Simulation summary

With r2SCAN+rVV10+SOC, we obtain for PtVMoSe6 (Cm) an average volume per atom of 20.4 Å^3/atom.

Calculations on Nb2Cr3Si (P63/mmc) with r2SCAN+rVV10 yield an average DOS within approximately ±0.4 eV of the Fermi level of 0.513 states/eV per atom.